According to HSE06 on r2SCAN geometries, an O atom (bonded to 2 In and 1 Ga; 2.89 Å from the defect) at interstitial H (charge +1; as a hydroxyl; nearest metals Zn at 2.3 Å, In at 2.5 Å, In at 2.6 Å, Ga at 2.8 Å and Zn at 3.0 Å) in InGaZnO$_4$ in the amorphous phase (remark: such values missed their lab check; a learned potential made the glass) has a ¹⁷O quadrupole coupling constant (C_Q) of 3.88 MHz.